DFT results

We ran SevenNet-l3i5 (machine-learned potential) on CdBaBO3F (P-6) and found that its volume per atom is 15.6 Å^3/atom.
We ran SevenNet-0 (machine-learned potential) on Zn4Au3AgZr4 (Imm2) and found that its volume per atom is 18.4 Å^3/atom.
When InCuTiMg (P4mm) is calculated with r2SCAN meta-GGA, the unit-cell parameter a is 3.044 Å, the unit-cell edge length c is 7.570 Å, the theoretical density is 5.930 g/cm3 and the mean nearest-neighbor separation is 2.746 Å.
We ran DFT (PBEsol) on TlMg3N (Pm-3m) and found that its calculated bandgap energy is 0.00 eV.
We ran GLLB-SC on SnGeO4 (I-4m2) (+1% isotropic strain within the (001) plane) and found that its calculated bandgap energy is 3.37 eV.
When NiAl (R-3m) is calculated with HSE06 hybrid DFT, the softest optical mode frequency at q = 0 (negative if unstable) is 197.4 cm^-1.
We ran DFT-LDA on Ti3RuCN3 (R3m) and found that its near-Fermi-level density of states (DOS, window half-width ≈ 0.2 eV) is 0.514 states/eV per atom.
We ran DFT (PBEsol) on Pt3Ge2 (P-3m1) (on the lattice of Rh3Ge2) and found that its ρ_0 × λ (∥ c) is 8.661 10⁻¹⁶ Ω m².
We ran HSE06 hybrid DFT on HfCs2Cl4Br2 (I4/mmm) (remark: doubtful) and found that its hole eff. mass (directional harmonic avg.) is 1.512 m_0.
We ran DFT-LDA on Ti2SiPTe2 (P-4m2) (in the Hf2SiPTe2 lattice) and found that its near-Fermi-level density of states (DOS, window half-width ≈ 0.2 eV) is 0.349 states/eV per atom.
We ran r²SCAN-L on L12 ZrRh3 (Pm-3m) (+2.4% biaxial strain in the (111) plane) and found that its near-Fermi-level density of states (DOS, window half-width ≈ 0.2 eV) is 0.946 states/eV per atom, its mean Fermi velocity ⟨v_F⟩ is 4.116 10⁵ m/s, its energy relative to the unstrained structure is 22.38 meV atom⁻¹ and its direction-averaged in-plane stress σ_ip (positive for tension) is 9.355 GPa.
We ran HSE06 hybrid DFT on HgCu3Ti4 (I4/mmm) (remark: doubtful: the cells may be in different spin or electronic states, so their differences needn't come from the stated change) and found that its near-Fermi-level density of states (DOS, window half-width ≈ 0.4 eV) is 0.882 states/eV per atom and its TiHg–TiCu mixing energy (P4/mmm endmembers as reference) is 60.12 meV atom⁻¹.
When Hf4BN3 (Pm-3m) is calculated with DFT (PBEsol), the volume per atom is 11.8 Å^3/atom.
We ran HSE06 hybrid DFT on Ru2LaGeP (I4mm) and found that its calculated bandgap energy is 0.00 eV.
We ran SevenNet-l3i5 (machine-learned potential) on La2PtO2 (I4/mmm) and found that its elastic stiffness constant C11 is 128.2 GPa, its elastic stiffness constant C12 is 51.89 GPa, its elastic stiffness constant C13 is 38.17 GPa, its elastic stiffness constant C33 is 92.57 GPa and its elastic stiffness constant C44 is -4.52 GPa.
We ran r2SCAN meta-GGA on Th3P4-type Ti3N4 (I-43d) and found that its theoretical density is 5.183 g/cm3, its mean nearest-neighbor separation is 2.018 Å, its unit-cell parameter a is 6.348 Å and its mean bond length between the Ti site and its 8 nearest neighbours is 2.211 Å.
We ran HSE06 hybrid DFT on SrCu3O4 (P4/mmm) and found that its largest local spin magnetic moment μ_spin is 0.758 μB.
We ran TM on Sc2RuZn2 (I4/mmm) and found that its near-Fermi-level density of states (DOS, window half-width ≈ 0.2 eV) is 0.315 states/eV per atom.
When MoZnN2 (P63/mmc) (+1.5% isotropic strain within the (10-10) plane) is calculated with TM, the volume per atom is 10.0 Å^3/atom.
When AlHgZnKS4 (C2) is calculated with EV93, the hole eff. mass (directional harmonic avg.) is 1.978 m_0.
When AlGa3N4 (P-43m) (+2.4% isotropic strain within the (001) plane) is calculated with DFT (PBEsol) (remark: without LO-TO splitting), the top zone-centre optical mode is 678 cm^-1.
When W2NiCoAs4 (P-3m1) (in the CoNiW2P4 lattice) is calculated with r2SCAN meta-GGA, the softest optical mode frequency at q = 0 (negative if unstable) is 108.8 cm^-1.
We ran PET-MAD-S 1.6 (machine-learned potential) on MgSr2Sb2 (Cmc21) and found that its G_H is 21.00 GPa, its Hill-averaged Young's modulus is 51.70 GPa, its Poisson's ratio (Hill) is 0.231, its longitudinal sound velocity v_l (polycrystalline) is 3.730 km s⁻¹, its S-wave velocity of the polycrystalline material is 2.206 km s⁻¹ and its elastic Debye temperature θ_D is 224.4 K.
When CdAgNaSiTe4 (I-4) is calculated with PET-OMat-S (machine-learned potential), the volume per atom is 34.2 Å^3/atom.